First-principles data

Compound, Space group, System, Method, Remark, Result
monoclinic HfO2, "P21/c, No. 14", "gold atom occupying a hafnium lattice site (AuHf), charge 0, spin 1/2, about C1 symmetry, nucleus: Hf with 7 O at 2.07 to 2.16 Å, 2.07 Å from the atom with the most spin", HSE06, this charge is never the stable one, net spin on the atom (in its Voronoi cell) -0.017 electrons; net s spin on the atom (in its PAW sphere) -0.001 electrons; net p spin on the atom (in its PAW sphere) -0.001 electrons; net d spin on the atom (in its PAW sphere) -0.017 electrons
a free-standing (101) film of 6 cation layers cut from polar orthorhombic (Pca21) ZrO2, -, "polar axis c, with 1 × (OH⁻ added on the positive face and H⁺ added on the negative face) per 37 Å² cell", r²SCAN+rVV10, not checked against measurements; sensitive to the arrangement of H; the k-mesh can miss a band edge, "electron affinity (from the bulk band edge, polarization's positive face) 1.88 eV; electron affinity (from the bulk band edge, polarization's negative face) 1.89 eV"
Ir, Fm-3m, "Co on Ir's site at the 1/2⟨110⟩ edge dislocation, Burgers vector 1/2⟨110⟩, line along ⟨112⟩, glide plane (111), one defect per 9.4 Å of line", r²SCAN on PBEsol geometries, this method missed its lab check in other metals, binding energy to the dislocation (positive if they attract) 0.41 eV
gas-phase reaction GeMe3(NHEt) → GeMe3(NH2) + C2H4, -, -, PBE0-D3(BJ), not checked against measurements, reaction enthalpy at 298 K 79.1 kJ/mol; reaction entropy at 298 K and 1 bar 157 J/(mol K)